First-principles data

GGA-PBEsol predicts that orthorhombic AsNb₂P [Imm2, No. 44] ((001) plane strained biaxially by -1.5%) has an atomic volume of 16.1 Å3/atom.
GGA-PBE gives beta-tridymite SiO2 [P63/mmc] (-3% biaxial strain in the (11-20) plane) (remark: doubtful) a hole effective mass (harmonic mean over directions) of 1.478 m_e and an E(ε) − E(0) of 21.68 meV/atom.
GW (G0W0 from PBE) gives MgCl2 [Cmcm] a calculated bandgap energy of 6.40 eV. Experiment gives MgCl2 (R-3m) a band gap of 9.2 eV.
SevenNet-0 (machine-learned potential) predicts that monoclinic MgHg₃Zn₄S₈ (magnesium mercury zinc sulfide) [Pm, No. 6] ([100] axis strained uniaxially by +2.25%) has an atomic volume of 23.2 Å3/atom.
r2SCAN+rVV10 gives monoclinic Ga₆SSe₅ [Cm, No. 8] (remark: doubtful: it includes the strain energy of another functional's geometry) a heat of formation of -0.69 eV per atom.
GGA-PBE gives defect chalcopyrite CdIn₂Se₄ [I-4, No. 82] an atomic volume of 30.2 Å3/atom.
GGA-PBEsol predicts that PbZnO2 [P4/nmm] (+3% biaxial strain in the (001) plane) has a lowest zone-centre optic mode frequency (negative when imaginary) of 25.40 1/cm.
SevenNet-l3i5 (machine-learned potential) gives monoclinic InGaAl₂O₆ (indium gallium aluminum oxide) [Cm, No. 8] ((100) plane strained biaxially by -1.5%) an E(ε) − E(0) of 4.167 meV/atom and a mean in-plane stress σ_∥ (positive = tensile) of -4.021 GPa.
GGA-PBE predicts that Pb2ZrTiO6 [Pmm2] (started as Pmm2) (remark: without LO-TO splitting) has a highest Γ-point phonon frequency of 718 1/cm.
GGA-PBEsol predicts that orthorhombic HfTi₃O₈ (hafnium titanium oxide) [C222, No. 21] has an effective mass of electrons of 0.66 m_e.
SevenNet-0 (machine-learned potential) predicts that tetragonal Co₂MnNi₂Pt₂Ru [P4/mmm, No. 123] ((001) plane strained biaxially by -3.6%) has an E(ε) − E(0) of 9.996 meV/atom and a mean in-plane stress σ_∥ (positive = tensile) of -4.211 GPa.
r²SCAN gives monoclinic C₂N₄Ti₃V₃ [C2/m, No. 12] a density of states N(E) averaged over approximately E_F ± 0.4 eV of 0.491 states/eV per atom.